crystal, system, theory, remark, gain of s electrons in the atom's sphere (relative to the same atom without the defect)
InGaZnO4 in a low-density amorphous state at 5.24 g/cm³, "In atom (with a share of the trapped electrons; neighbours O at 2.08, 2.12 and 2.15 Å; nearest metal In at 2.96 Å; 5.43 Å from the defect) at interstitial H (charge -1; as a hydroxyl; nearest metals Ga at 2.5 Å, In at 2.6 Å, Zn at 2.8 Å, In at 3.0 Å and In at 3.1 Å)", DFT-r2SCAN, "a learned potential made the glass; metals trap two of the electrons, and in HSE06 such forms are almost never as stable as charge +1", 0.12